Relaxed structures from a DFT study of these cases:
- B on Si's site with added H near the interface of HfO2/SiO2 on Si0.75Ge0.25(001) strained to Si
- B on Si's site near the interface of HfO2/SiO2 on Si0.75Ge0.25(001) strained to Si

They can include metastable forms and reference structures, such as a clean host or a free molecule. Learned potentials proposed many of the starting structures, and made any amorphous part.

A periodic cell (BGe22H4Hf33O130Si99, charge +1), relaxed in r2SCAN:
289
Lattice="10.8885 0 0 0 10.8885 0 1.0626 -0.3853 38.1647" pbc="T T T"
O 2.84 2.768 0.117
Si 4.047 3.863 0.226
O 8.312 8.138 0.164
Si 9.476 9.273 0.201
Si 1.588 1.754 0.33
Si 1.993 7.058 0.293
Si 4.066 9.401 0.292
Si 7.209 6.978 0.405
Si 7.497 1.803 0.486
Si 9.141 3.579 0.49
Si 0.239 8.14 1.524
Ge 2.824 0.066 1.578
Si 8.507 0.053 1.649
Si 5.675 2.769 1.631
Ge 5.587 8.182 1.647
Si 3.066 5.51 1.653
Ge 0.06 2.763 1.784
Ge 8.311 5.389 1.764
Si 4.29 1.38 2.972
Ge 1.554 4.217 3.001
Si 9.807 6.795 2.991
Si 1.513 9.523 2.985
Ge 7.014 9.615 2.978
Si 6.909 4.093 3.146
Si 4.328 6.811 3.12
Si 9.758 1.297 3.181
Si 5.6 0.016 4.425
Si 8.339 2.716 4.446
Ge 2.932 2.764 4.41
Si 2.904 8.204 4.398
Ge 8.37 8.154 4.4
Si 0.249 -0.041 4.485
Si 0.216 5.511 4.483
Si 5.644 5.473 4.534
Si 1.579 1.371 5.812
Si 6.968 1.366 5.759
Si 9.727 4.099 5.789
Si 4.241 4.157 5.833
Si 1.611 6.836 5.801
Si 4.288 9.499 5.824
Si 9.733 9.521 5.779
Si 6.982 6.842 5.876
Si 2.957 0.035 7.178
Ge 8.325 -0.019 7.165
Ge 5.608 2.731 7.166
Si 0.22 2.756 7.177
Si 8.39 5.474 7.183
Ge 11.073 8.151 7.188
Ge 3.052 5.629 7.33
Si 5.501 8.044 7.33
Si 9.725 1.374 8.515
Si 1.578 4.153 8.53
B 4.327 6.825 8.531
Si 6.949 9.488 8.549
Si 4.282 1.373 8.585
Ge 6.948 4.172 8.555
Si 9.712 6.802 8.596
Ge 1.605 9.53 8.555
Si 5.474 5.63 9.8
Ge 3.102 8.032 9.816
Si 5.682 0.022 9.94
Si 11.038 -0.01 9.91
Si 2.936 2.807 9.905
Si 8.341 8.187 9.949
Ge 8.332 2.717 9.955
Si 11.099 5.452 9.952
Si 1.542 1.397 11.114
Si 6.924 6.82 11.227
Si 4.351 9.512 11.229
Si 9.694 4.12 11.268
Si 4.311 4.173 11.295
Si 1.6 6.826 11.268
Si 9.685 9.546 11.34
Si 6.988 1.346 11.387
Ge 2.937 0.072 12.485
Ge 11.05 2.658 12.557
Si 11.105 8.175 12.646
Si 5.641 2.763 12.724
Si 2.963 5.538 12.692
Ge 8.285 5.473 12.671
Ge 5.678 8.194 12.746
Si 8.327 -0.023 12.796
Ge 1.551 4.086 13.878
Si 1.626 9.584 13.865
Si 4.268 1.334 14.021
Si 9.723 6.847 14.025
Si 9.756 1.316 14.059
Si 6.961 4.098 14.15
Si 4.223 6.918 14.172
Ge 7.024 9.527 14.34
Si 2.627 2.502 15.223
Si 10.891 5.22 15.221
Si 0.533 0.168 15.304
Si 8.691 2.962 15.325
Si 3.246 8.777 15.352
Si 5.045 10.444 15.381
Si 5.826 5.761 15.452
Si 8.256 7.829 15.621
O 1.558 1.371 15.719
O 9.793 4.106 15.775
O 7.066 6.744 15.858
H 0.759 5.852 16.321
O 3.069 3.288 16.567
O 8.165 2.183 16.655
O 11.182 10.237 16.703
H 5.285 0.005 16.782
O 2.469 8.654 16.818
O 5.108 5.423 16.87
O 8.908 8.057 17.107
Si 1.269 9.358 17.688
O 6.474 3.556 18.015
Si 2.591 3.37 18.117
Si 7.851 2.712 18.161
O 1.066 3.969 18.209
O 10.032 5.895 18.152
Si 5.313 4.652 18.275
Si 9.786 7.483 18.364
O 11.218 8.236 18.37
O 9.227 3.456 18.633
O 2.677 1.891 18.733
O 3.825 4.212 18.778
Si 10.503 4.476 18.808
O 1.954 10.263 18.834
O 7.43 1.504 19.12
O 5.949 5.569 19.444
Si 2.061 0.754 19.689
O 8.999 7.731 19.783
O 0.56 1.274 20.046
O 6.657 10.069 20.134
Si 7.522 0.544 20.41
O 10.732 4.716 20.374
O 9.12 0.259 20.58
O 2.927 0.564 21.031
Si 6.389 5.183 20.962
Si 10.38 1.028 21.211
O 7.834 4.522 21.219
Si 9.195 7.987 21.382
Hf 5.995 8.798 21.473
O 5.285 4.15 21.587
O 6.387 6.656 21.662
O 10.372 8.945 21.727
O 7.071 1.208 21.802
O 3.252 5.748 21.817
Hf 9.715 4.457 21.989
O 4.145 8.221 22.032
O 10.023 2.412 22.054
O 9.318 6.574 22.229
O 7.858 8.571 22.209
O 2.855 3.131 22.319
Si 3.89 4.356 22.347
O 1.548 7.686 22.305
O 11.03 0.271 22.491
Si 3.012 7.175 22.524
O 5.385 10.274 22.734
Hf 3.148 1.025 22.947
O 11.292 4.807 23.299
Hf 0.69 9.223 23.277
O 2.58 9.946 23.443
Hf 7.58 6.633 23.49
Hf 6.576 0.843 23.694
O 4.901 1.951 23.742
O 1.587 1.804 23.885
O 3.839 4.591 24.005
O 6.469 5.003 23.974
Hf 10.431 1.53 24.115
O 8.859 4.855 24.1
O 8.405 1.974 24.162
O 3.345 7.199 24.2
O 5.878 7.61 24.192
Hf 1.844 3.819 24.328
Hf 4.434 9.186 24.284
O 11.46 7.818 24.813
Hf 10.428 6.022 24.89
O 8.729 7.443 24.943
O 10.635 10.593 24.89
O 6.216 10.139 25.048
Hf 5.037 5.916 25.139
O 3.711 0.327 25.212
Hf 7.501 3.598 25.169
O 10.996 3.065 25.412
O 1.378 5.47 25.622
O 6.578 1.663 25.703
Hf 4.539 2.191 25.878
O 2.713 3.001 26.053
O 5.585 4.004 26.085
Hf 2.152 7.307 26.165
O 3.712 8.762 26.185
O 6.697 6.263 26.479
O 3.756 6.014 26.665
O 8.602 9.758 26.677
O 9.786 5.983 26.764
Hf 6.818 -0.257 26.913
Hf 8.296 7.575 26.939
Hf 10.52 10.411 26.943
O 1.453 0.767 27.009
O 1.276 9.109 27.024
O 7.992 3.745 27.063
Hf 3.017 10.464 27.059
O 9.921 1.443 27.188
Hf 0.934 2.706 27.309
O 4.686 0.88 27.51
O 6.495 8.804 27.716
Hf 6.505 4.905 28.046
O 1.934 6.888 28.226
O 9.97 7.93 28.178
O 7.261 1.12 28.348
O 10.385 3.901 28.361
Hf 8.871 2.483 28.532
O 2.237 3.777 28.477
O 4.9 3.655 28.61
Hf 3.373 5.46 28.646
O 8.019 6.158 28.705
Hf 9.952 5.843 28.904
O 5.218 6.376 29.005
O 2.767 9.704 29.021
O 10.616 10.321 29.03
Hf 0.83 8.5 29.131
Hf 5.592 1.867 29.357
O 0.919 1.855 29.511
Hf 5.764 8.315 29.545
O 7.292 3.455 29.561
O 5.401 10.467 29.815
O 3.725 1.493 30.059
O 11.06 6.928 30.276
O 9.268 1.865 30.431
Hf 2.353 2.956 30.355
O 2.899 5.103 30.538
O 7.378 8.192 30.529
Hf 10.893 0.477 30.739
Hf 3.598 10.346 30.673
O 9.531 4.649 30.9
O 0.92 9.35 31.043
O 4.4 8.455 31.05
O 5.849 2.486 31.399
Hf 7.923 3.227 31.546
O 1.943 0.844 31.764
O 1.053 3.676 31.813
Si 10.573 4.49 32.114
Si 7.705 8.394 32.096
O 3.5 3.37 32.229
O 7.072 4.912 32.239
Hf 11.157 7.855 32.289
O 9.878 0.079 32.437
O 2.386 7.201 32.422
O 9.165 7.834 32.371
O 7.454 9.942 32.472
Hf 2.508 5.172 32.608
Si 4.828 2.589 32.67
O 7.806 1.698 32.8
O 11.228 5.801 32.782
O 6.496 7.578 32.916
O 3.212 9.826 32.863
Si 8.405 0.234 33.077
Si 2.745 0.463 33.148
O 4.256 1.112 33.061
O 4.719 5.93 33.1
Hf 4.051 7.94 33.11
O 9.758 3.571 33.22
Si 6.368 5.926 33.244
O 5.433 3.31 34.009
O 11.196 8.703 34.094
O 1.922 0.769 34.471
O 2.429 5.174 34.581
O 8.262 0.048 34.706
O 7.176 5.827 34.666
Si 9.973 3.421 34.873
O 3.414 7.593 34.981
O 11.499 2.874 35.23
O 8.787 2.493 35.432
O 9.633 4.898 35.428
O 9.254 7.455 35.417
O 3.482 2.531 35.507
Si 5.108 2.784 35.528
Si 10.757 8.119 35.518
Si 1.948 1.951 35.584
Si 8.483 6.044 35.611
Si 2.435 6.43 35.591
Si 7.801 1.225 35.706
O 6.188 1.554 35.675
O 11.819 6.962 35.902
O 5.441 3.773 36.794
O 10.809 9.196 36.778
O 1.85 1.263 37.057
O 2.848 5.858 37.07
O 7.875 5.964 37.125
O 8.113 0.758 37.22
H 5.772 9.593 37.25
H 10.715 3.647 37.349
O 4.009 7.919 38.004

A periodic cell (BGe22H4Hf33O130Si99, charge -1), relaxed in r2SCAN:
289
Lattice="10.8885 0 0 0 10.8885 0 1.0626 -0.3853 38.1647" pbc="T T T"
O 2.838 2.761 0.071
O 8.306 8.131 0.121
Si 4.044 3.855 0.25
Si 9.47 9.267 0.228
Si 1.592 1.746 0.349
Si 1.988 7.061 0.326
Si 4.058 9.393 0.315
Si 7.204 6.978 0.428
Si 7.493 1.8 0.516
Si 9.131 3.571 0.511
Si 0.229 8.134 1.537
Ge 2.821 0.063 1.582
Si 5.665 2.761 1.642
Si 8.502 0.044 1.658
Si 3.066 5.505 1.659
Ge 5.58 8.175 1.652
Ge 0.064 2.757 1.78
Ge 8.306 5.392 1.767
Si 4.285 1.374 2.997
Ge 1.552 4.211 3.022
Si 9.8 6.791 3.021
Si 1.513 9.518 2.999
Ge 7.009 9.607 2.999
Si 4.329 6.802 3.138
Si 9.762 1.291 3.187
Si 6.908 4.089 3.156
Si 5.597 0.009 4.423
Si 8.341 2.708 4.441
Ge 2.93 2.762 4.408
Si 2.903 8.197 4.4
Ge 8.365 8.15 4.402
Si 0.247 -0.045 4.489
Si 0.224 5.513 4.482
Si 5.645 5.465 4.54
Si 1.58 1.369 5.82
Si 6.968 1.362 5.766
Si 9.73 4.096 5.791
Si 4.239 4.153 5.85
Si 1.612 6.838 5.821
Si 4.286 9.493 5.837
Si 9.729 9.518 5.792
Si 6.98 6.836 5.892
Ge 5.609 2.725 7.148
Si 2.956 0.034 7.173
Ge 8.326 -0.018 7.152
Si 0.218 2.752 7.17
Si 8.395 5.469 7.176
Ge 11.071 8.15 7.176
Ge 3.056 5.63 7.318
Si 5.498 8.038 7.328
Si 9.724 1.372 8.521
Si 1.579 4.153 8.527
Si 6.952 9.49 8.548
Si 4.285 1.373 8.585
Ge 6.946 4.168 8.553
B 4.325 6.824 8.554
Si 9.715 6.8 8.598
Ge 1.604 9.527 8.559
Si 5.48 5.623 9.776
Ge 3.099 8.035 9.797
Si 5.681 0.02 9.927
Si 11.042 -0.009 9.893
Ge 8.332 2.72 9.932
Si 2.938 2.807 9.89
Si 11.1 5.45 9.941
Si 8.342 8.186 9.936
Si 1.542 1.399 11.111
Si 6.924 6.815 11.221
Si 4.345 9.517 11.227
Si 9.694 4.116 11.264
Si 4.316 4.173 11.284
Si 1.601 6.827 11.264
Si 9.689 9.547 11.332
Si 6.992 1.348 11.376
Ge 2.94 0.076 12.458
Ge 11.049 2.662 12.53
Ge 8.291 5.475 12.638
Si 11.107 8.178 12.631
Si 5.642 2.759 12.704
Si 2.967 5.537 12.675
Ge 5.674 8.193 12.716
Si 8.33 -0.019 12.779
Ge 1.555 4.08 13.87
Si 1.63 9.592 13.857
Si 4.268 1.333 14.008
Si 9.721 6.848 14.015
Si 9.759 1.323 14.051
Si 6.966 4.101 14.13
Si 4.23 6.913 14.163
Ge 7.023 9.525 14.323
Si 2.634 2.496 15.198
Si 10.888 5.218 15.192
Si 0.537 0.178 15.28
Si 8.693 2.975 15.295
Si 3.254 8.776 15.328
Si 5.837 5.761 15.421
Si 5.042 10.435 15.358
Si 8.249 7.833 15.59
O 1.567 1.372 15.734
O 9.792 4.112 15.79
O 7.066 6.745 15.876
H 0.748 5.851 16.302
O 8.159 2.205 16.645
O 3.082 3.277 16.56
O 11.181 10.254 16.701
H 5.267 -0.006 16.765
O 2.477 8.661 16.814
O 5.129 5.403 16.857
O 8.903 8.061 17.099
Si 1.272 9.366 17.658
Si 7.862 2.713 18.145
Si 2.599 3.372 18.094
O 6.473 3.543 18.08
O 1.073 3.968 18.214
O 10.034 5.905 18.173
Si 5.312 4.653 18.26
Si 9.788 7.498 18.338
O 11.219 8.251 18.37
O 9.231 3.457 18.649
O 2.682 1.904 18.748
O 3.824 4.219 18.777
Si 10.509 4.478 18.789
O 1.95 10.261 18.835
O 7.473 1.488 19.11
O 5.934 5.58 19.445
Si 2.058 0.753 19.671
O 9.009 7.745 19.781
O 11.446 1.274 20.049
O 6.663 10.072 20.141
Si 7.53 0.548 20.405
O 10.736 4.706 20.37
O 9.121 0.245 20.621
Si 6.381 5.182 20.95
O 2.916 0.567 21.03
Si 10.388 1.027 21.216
O 7.828 4.53 21.232
Si 9.196 7.985 21.374
Hf 5.998 8.791 21.459
O 5.282 4.15 21.592
O 6.376 6.651 21.668
O 7.062 1.218 21.795
O 3.25 5.752 21.824
O 10.361 8.947 21.759
Hf 9.72 4.459 21.97
O 10.028 2.409 22.066
O 4.148 8.226 22.052
O 9.322 6.572 22.229
O 7.852 8.56 22.205
O 2.848 3.137 22.324
Si 3.888 4.358 22.347
O 1.548 7.69 22.315
O 11.05 0.276 22.497
Si 3.012 7.178 22.533
O 5.399 10.264 22.731
Hf 3.139 1.026 22.934
O 11.288 4.805 23.303
Hf 0.692 9.228 23.287
O 2.586 9.949 23.45
Hf 7.579 6.623 23.482
Hf 6.576 0.844 23.683
O 4.895 1.944 23.737
O 1.59 1.808 23.894
O 3.839 4.591 24.007
O 6.467 4.997 23.98
Hf 10.433 1.534 24.115
O 8.857 4.856 24.109
O 8.406 1.971 24.165
O 3.344 7.197 24.208
O 5.88 7.602 24.204
Hf 1.844 3.821 24.331
Hf 4.441 9.184 24.282
O 11.458 7.822 24.823
Hf 10.425 6.024 24.889
O 8.724 7.441 24.942
O 10.634 10.597 24.895
O 6.22 10.14 25.047
Hf 5.038 5.913 25.145
O 3.715 0.325 25.223
Hf 7.501 3.598 25.171
O 10.998 3.064 25.419
O 1.376 5.472 25.623
O 6.576 1.664 25.698
Hf 4.537 2.185 25.875
O 2.715 3.003 26.058
O 5.585 4.001 26.091
Hf 2.154 7.307 26.171
O 3.714 8.762 26.188
O 6.696 6.263 26.486
O 3.756 6.012 26.668
O 8.603 9.759 26.681
O 9.787 5.988 26.766
Hf 6.818 -0.252 26.912
Hf 8.297 7.575 26.94
O 1.457 0.765 27.011
O 1.281 9.11 27.031
Hf 10.522 10.411 26.951
O 7.994 3.747 27.065
Hf 3.021 10.462 27.067
O 9.924 1.443 27.196
Hf 0.939 2.705 27.319
O 4.691 0.882 27.512
O 6.49 8.813 27.717
Hf 6.509 4.905 28.053
O 1.944 6.894 28.231
O 9.972 7.936 28.179
O 7.264 1.126 28.346
O 10.389 3.906 28.359
Hf 8.876 2.486 28.541
O 2.24 3.781 28.479
O 4.904 3.663 28.619
Hf 3.378 5.461 28.657
O 8.022 6.163 28.707
Hf 9.954 5.846 28.913
O 5.223 6.382 29.007
O 2.771 9.712 29.032
O 10.619 10.324 29.034
Hf 0.831 8.501 29.143
Hf 5.597 1.871 29.369
O 0.921 1.859 29.507
O 7.299 3.461 29.564
Hf 5.762 8.322 29.551
O 5.411 10.482 29.825
O 3.725 1.5 30.052
O 11.067 6.925 30.272
O 9.277 1.869 30.431
Hf 2.353 2.961 30.364
O 2.901 5.102 30.541
O 7.377 8.194 30.529
Hf 10.898 0.479 30.748
Hf 3.607 10.356 30.686
O 9.537 4.657 30.894
O 4.401 8.463 31.049
O 0.91 9.35 31.05
O 5.846 2.5 31.399
Hf 7.926 3.235 31.561
O 1.943 0.846 31.759
O 1.05 3.676 31.815
Si 10.571 4.492 32.118
Si 7.707 8.39 32.1
O 3.498 3.37 32.231
O 7.069 4.919 32.234
Hf 11.161 7.86 32.317
O 9.877 0.084 32.436
O 2.389 7.202 32.421
O 9.168 7.826 32.356
O 7.462 9.938 32.471
Hf 2.51 5.173 32.63
Si 4.829 2.592 32.68
O 7.8 1.69 32.779
O 11.231 5.802 32.782
O 6.496 7.578 32.915
O 3.203 9.826 32.858
O 4.257 1.102 33.031
Si 8.404 0.234 33.086
O 4.719 5.933 33.098
Hf 4.047 7.94 33.131
Si 2.742 0.466 33.152
O 9.745 3.575 33.211
Si 6.369 5.925 33.255
O 5.434 3.308 34.012
O 11.179 8.715 34.099
O 1.916 0.77 34.466
O 2.439 5.183 34.585
O 8.256 0.053 34.706
O 7.175 5.826 34.666
Si 9.969 3.421 34.882
O 3.407 7.593 34.977
O 11.498 2.872 35.205
O 8.772 2.493 35.404
O 9.629 4.904 35.41
O 9.246 7.456 35.396
O 3.478 2.53 35.473
Si 5.106 2.784 35.547
Si 10.743 8.127 35.537
Si 1.947 1.948 35.597
Si 8.479 6.047 35.632
Si 2.431 6.432 35.617
Si 7.795 1.225 35.725
O 6.182 1.546 35.658
O 11.807 6.956 35.866
O 5.444 3.772 36.796
O 10.812 9.193 36.785
O 1.853 1.256 37.052
O 2.834 5.865 37.082
O 7.872 5.961 37.129
O 8.119 0.767 37.224
H 10.671 3.608 37.343
H 5.764 9.579 37.265
O 3.997 7.918 37.993

A periodic cell (BGe22H4Hf33O130Si99, net moment 1 μB), relaxed in r2SCAN:
289
Lattice="10.8885 0 0 0 10.8885 0 1.0626 -0.3853 38.1647" pbc="T T T"
O 2.839 2.765 0.093
O 8.309 8.134 0.141
Si 4.046 3.859 0.238
Si 9.473 9.269 0.214
Si 1.59 1.75 0.339
Si 1.99 7.06 0.309
Si 4.063 9.396 0.304
Si 7.207 6.977 0.416
Si 7.494 1.801 0.501
Si 9.136 3.574 0.501
Si 0.233 8.136 1.529
Ge 2.822 0.064 1.578
Si 5.67 2.765 1.636
Ge 5.583 8.177 1.648
Si 8.504 0.048 1.652
Si 3.066 5.507 1.655
Ge 0.062 2.759 1.781
Ge 8.308 5.39 1.764
Si 4.287 1.376 2.983
Ge 1.553 4.214 3.01
Si 9.804 6.792 3.005
Si 1.512 9.521 2.99
Ge 7.011 9.611 2.987
Si 4.328 6.806 3.128
Si 9.759 1.293 3.183
Si 6.908 4.091 3.15
Si 5.598 0.012 4.422
Si 8.34 2.712 4.442
Ge 2.93 2.762 4.407
Si 2.903 8.201 4.397
Ge 8.367 8.152 4.399
Si 0.248 -0.043 4.486
Si 0.22 5.511 4.481
Si 5.644 5.469 4.536
Si 1.579 1.369 5.814
Si 6.967 1.363 5.761
Si 9.728 4.096 5.788
Si 4.239 4.154 5.84
Si 1.611 6.837 5.809
Si 4.287 9.495 5.829
Si 9.731 9.518 5.784
Si 6.981 6.838 5.882
Si 2.956 0.034 7.174
Ge 8.325 -0.019 7.158
Ge 5.608 2.727 7.157
Si 0.219 2.753 7.173
Si 8.393 5.471 7.178
Ge 11.072 8.149 7.182
Ge 3.053 5.629 7.323
Si 5.5 8.041 7.328
Si 9.724 1.372 8.516
Si 1.579 4.152 8.528
B 4.326 6.823 8.541
Si 6.95 9.488 8.548
Si 4.284 1.372 8.584
Ge 6.947 4.169 8.553
Si 9.713 6.8 8.596
Ge 1.605 9.528 8.556
Si 5.477 5.626 9.788
Ge 3.101 8.033 9.807
Si 5.681 0.02 9.933
Si 11.04 -0.01 9.901
Ge 8.332 2.718 9.943
Si 2.937 2.806 9.897
Si 11.099 5.45 9.946
Si 8.341 8.185 9.942
Si 1.542 1.397 11.112
Si 6.924 6.817 11.224
Si 4.348 9.514 11.228
Si 9.694 4.117 11.266
Si 4.314 4.172 11.289
Si 1.601 6.825 11.266
Si 9.687 9.546 11.335
Si 6.99 1.346 11.381
Ge 2.938 0.073 12.471
Ge 11.049 2.659 12.543
Si 11.106 8.176 12.638
Si 5.642 2.76 12.713
Si 2.966 5.537 12.683
Ge 8.287 5.473 12.654
Ge 5.676 8.193 12.731
Si 8.329 -0.022 12.787
Ge 1.554 4.082 13.874
Si 1.628 9.587 13.861
Si 4.268 1.333 14.014
Si 9.722 6.847 14.019
Si 9.758 1.318 14.054
Si 6.963 4.098 14.14
Si 4.227 6.915 14.167
Ge 7.024 9.526 14.332
Si 2.631 2.498 15.21
Si 10.889 5.218 15.204
Si 0.535 0.173 15.291
Si 8.693 2.967 15.309
Si 3.25 8.776 15.339
Si 5.832 5.761 15.436
Si 5.043 10.439 15.368
Si 8.253 7.83 15.605
O 1.563 1.371 15.725
O 9.793 4.108 15.781
O 7.066 6.744 15.866
H 0.752 5.85 16.31
O 8.164 2.192 16.65
O 3.076 3.281 16.563
O 11.182 10.246 16.701
H 5.276 -0.001 16.772
O 2.473 8.658 16.815
O 5.119 5.413 16.863
O 8.906 8.058 17.102
Si 1.271 9.362 17.672
O 6.476 3.55 18.045
Si 2.596 3.369 18.106
Si 7.858 2.712 18.152
O 1.071 3.968 18.212
O 10.035 5.9 18.162
Si 5.314 4.652 18.267
Si 9.788 7.49 18.351
O 11.219 8.244 18.369
O 9.231 3.455 18.64
O 2.68 1.896 18.741
O 3.826 4.213 18.777
Si 10.508 4.476 18.799
O 1.952 10.261 18.835
O 7.452 1.496 19.115
O 5.943 5.573 19.445
Si 2.06 0.753 19.681
O 9.006 7.738 19.782
O 0.559 1.274 20.048
O 6.66 10.071 20.139
Si 7.526 0.547 20.408
O 10.734 4.71 20.373
O 9.121 0.253 20.602
O 2.921 0.565 21.031
Si 6.386 5.182 20.957
Si 10.385 1.028 21.215
O 7.831 4.526 21.227
Si 9.196 7.985 21.378
Hf 5.997 8.795 21.467
O 5.284 4.15 21.59
O 6.382 6.653 21.665
O 10.367 8.946 21.744
O 7.066 1.214 21.799
O 3.252 5.75 21.822
Hf 9.718 4.458 21.981
O 4.147 8.223 22.043
O 10.026 2.411 22.061
O 9.32 6.573 22.229
O 7.856 8.565 22.206
O 2.852 3.134 22.323
Si 3.889 4.357 22.349
O 1.549 7.688 22.311
O 11.041 0.273 22.495
Si 3.013 7.176 22.53
O 5.394 10.268 22.733
Hf 3.143 1.026 22.941
O 11.291 4.807 23.302
Hf 0.692 9.226 23.283
O 2.583 9.948 23.447
Hf 7.58 6.628 23.487
Hf 6.576 0.844 23.689
O 4.898 1.947 23.74
O 1.588 1.807 23.891
O 3.84 4.591 24.007
O 6.469 5 23.979
Hf 10.432 1.532 24.116
O 8.858 4.856 24.105
O 8.406 1.973 24.164
O 3.345 7.198 24.205
O 5.879 7.606 24.199
Hf 1.844 3.821 24.33
Hf 4.438 9.186 24.284
O 11.46 7.82 24.819
Hf 10.427 6.023 24.891
O 8.727 7.442 24.944
O 10.635 10.595 24.894
O 6.218 10.141 25.049
Hf 5.038 5.915 25.144
O 3.713 0.327 25.219
Hf 7.501 3.598 25.171
O 10.997 3.065 25.417
O 1.377 5.471 25.624
O 6.577 1.664 25.702
Hf 4.538 2.189 25.878
O 2.714 3.002 26.057
O 5.585 4.003 26.09
Hf 2.154 7.308 26.169
O 3.713 8.763 26.188
O 6.697 6.264 26.484
O 3.756 6.014 26.668
O 8.602 9.759 26.68
O 9.787 5.986 26.766
Hf 6.819 -0.254 26.914
Hf 8.297 7.575 26.941
Hf 10.521 10.411 26.948
O 1.454 0.766 27.011
O 1.279 9.11 27.029
O 7.993 3.747 27.065
Hf 3.019 10.464 27.064
O 9.922 1.443 27.193
Hf 0.936 2.706 27.315
O 4.689 0.882 27.512
O 6.492 8.81 27.717
Hf 6.506 4.906 28.051
O 1.939 6.892 28.23
O 9.971 7.934 28.18
O 7.263 1.124 28.348
O 10.387 3.904 28.361
Hf 8.874 2.486 28.537
O 2.239 3.779 28.479
O 4.902 3.66 28.616
Hf 3.376 5.461 28.653
O 8.021 6.162 28.707
Hf 9.953 5.845 28.911
O 5.221 6.38 29.007
O 2.769 9.708 29.027
O 10.617 10.323 29.034
Hf 0.831 8.501 29.138
Hf 5.594 1.87 29.364
O 0.92 1.858 29.509
Hf 5.762 8.319 29.549
O 7.296 3.459 29.563
O 5.406 10.476 29.821
O 3.725 1.497 30.056
O 11.064 6.928 30.276
O 9.273 1.869 30.433
Hf 2.353 2.959 30.36
O 2.899 5.104 30.54
O 7.377 8.193 30.529
Hf 10.895 0.479 30.744
Hf 3.602 10.352 30.68
O 9.534 4.655 30.897
O 0.915 9.351 31.048
O 4.4 8.46 31.05
O 5.847 2.495 31.4
Hf 7.924 3.232 31.554
O 1.943 0.846 31.762
O 1.051 3.678 31.814
Si 10.571 4.493 32.116
Si 7.705 8.393 32.098
O 3.498 3.371 32.231
O 7.07 4.917 32.236
Hf 11.158 7.859 32.303
O 9.877 0.082 32.437
O 2.387 7.202 32.422
O 9.166 7.831 32.364
O 7.457 9.941 32.471
Hf 2.508 5.174 32.62
Si 4.828 2.592 32.675
O 7.802 1.695 32.789
O 11.228 5.803 32.783
O 6.495 7.579 32.916
O 3.207 9.827 32.861
O 4.256 1.108 33.046
Si 8.403 0.234 33.081
O 4.718 5.932 33.099
Hf 4.048 7.941 33.12
Si 2.743 0.466 33.15
O 9.75 3.574 33.215
Si 6.368 5.926 33.249
O 5.433 3.311 34.01
O 11.187 8.71 34.097
O 1.919 0.771 34.468
O 2.434 5.179 34.583
O 8.258 0.051 34.706
O 7.175 5.827 34.666
Si 9.97 3.422 34.877
O 3.41 7.593 34.979
O 11.498 2.874 35.217
O 8.778 2.494 35.417
O 9.63 4.901 35.418
O 9.249 7.456 35.406
O 3.479 2.532 35.49
Si 5.106 2.785 35.537
Si 10.749 8.124 35.528
Si 1.947 1.951 35.59
Si 8.48 6.046 35.621
Si 2.433 6.431 35.604
Si 7.797 1.226 35.715
O 6.184 1.551 35.666
O 11.812 6.959 35.884
O 5.442 3.773 36.795
O 10.81 9.195 36.781
O 1.851 1.261 37.054
O 2.841 5.862 37.076
O 7.873 5.963 37.127
O 8.115 0.764 37.221
H 10.693 3.626 37.346
H 5.77 9.585 37.258
O 4.002 7.919 37.997
